Calculated properties

- a Si vacancy near the interface of HfO2 on Si(001), 0.3 Å into the Si from interface 2, the lower (001) face of Si against HfO2, at a site bonded to 2 O + 2 Si: HISS (remark: one site in one model; one charge is only metastable; includes a wider rearrangement of the stack; not converged with the cell's size; the same calculation in HSE06 missed its lab check) (0/-2) charge transition level above the Si VBM 1.62 eV, (-1/-2) charge transition level above the Si VBM 1.64 eV, (-2/-3) charge transition level above the Si VBM 2.41 eV
- H interstitial near the Si(001) interface with SiO₂, 0.6 Å into the amorphous SiO2 from interface 1, bonded to 2 Si at charge +1, bonded to 1 Si at charge -1: HISS (remark: one site in one model; a metastable level in HSE06; its rebonding leaves an atom further out short of a bond; the same calculation in HSE06 missed its lab check) (0/-1) charge transition level above the Si VBM 1.10 eV
- near-interfacial P_Si defect with H incorporated in Si₄O₅N₂-on-Si(001), 7.7 Å into the Si from interface 1: DFT-r2SCAN (remark: one site in one model; one charge is only metastable; its depth differs with its charge; the same calculation in HSE06 missed its lab check) (+1/0) charge transition level above the Si VBM -0.07 eV
- an O vacancy with added H near the interface of HfO2/SiO2 on Si(001) (model 2), 0.8 Å into the amorphous SiO2 from interface 1, the upper (001) face of Si against SiO2: TASK (remark: one site in one model; a metastable level in HSE06; the passivant doesn't stay bonded at the defect; includes a wider rearrangement of the stack; the same calculation in HSE06 missed its lab check) (+1/0) charge transition level above the Si VBM 0.58 eV